Calculated properties

Task: estimate the DFT-HSE06 result for the neutral Ba vacancy (VBa) (site 2 of 2) in trigonal Ba3CaSn2O9 (P-3m1) (30-atom cell, from the pure elements) (remark: doubtful: it includes the strain energy of another functional's geometry).
Answer: formation energy E_f 10.82 eV

Q: What does DFT-HSE06 give for monoclinic TiCo2NiSi2 (P2_1/m)?
A: The density of electronic states g(E) within roughly 0.4 eV on either side of the Fermi level is 0.367 states/eV per atom.

Q: What does PET-OMat-S (machine-learned potential) give for PrFeSi (P4/nmm) (remark: doubtful: it relaxed to a cell whose proportions differ from the given one's by over 8%)?
A: The V/N is 19.9 Å³/atom.

Q: What does DFT-PBEsol give for Re substituting for Ta (7-fold site) in Ta3B4 (Immm) (1 in 15)?
A: The energy of substitution is 1.54 eV.

Task: estimate the rigid-ion Morse (force field) result for trigonal BaCa2MgSnSiO8 (P3) (remark: doubtful: the cell and its end members may not have kept one structure).
Answer: excess enthalpy over a mechanical mixture of P-3 BaCa2MgSi2O8 and P-3 BaCa2MgSn2O8 23.79 meV/atom

Task: estimate the DFT-HSE06 result for tetragonal MgCuP (P4/nmm).
Answer: V/N 15.1 Å³/atom

Q: What does DFT-r2SCAN give for a substitutional Te impurity at the Ga site (TeGa) in rhombohedral LaGaO3 (R-3c) (1 in 6)?
A: The cell spin magnetic moment is 1 μ_B and the maximum local spin moment is 0.326 μ_B.

Q: What does AM05 give for a neutral Sc antisite on the Ti site (ScTi) in monoclinic ScCoTiSi2 (C2/m) (30-atom cell)?
A: The density of electronic states g(E) within roughly 0.4 eV on either side of the Fermi level is 0.667 states/eV per atom.

Q: What does DFT-PBEsol give for hexagonal Zr3Co2PtAl3 (P-62m)?
A: The V/N is 16.1 Å³/atom.

Task: estimate the r2SCAN+SOC result for the (110) surface of Ta5W (P4/mmm) (9.2 Å film).
Answer: surface energy per unit area 2.69 J m⁻²

Q: What does SevenNet-0 (machine-learned potential) give for a neutral Ir-on-Zn antisite in Ir2ZnGa (P4/mmm) (32-atom cell, from the pure elements)?
A: The formation energy E_f is 0.97 eV.

Task: estimate the HSE12s result for orthorhombic BaYAgSe3(110) surface (Cmcm) (8.1 Å film) (remark: doubtful: it includes the strain energy of another functional's geometry).
Answer: surface energy per unit area 0.54 J m⁻²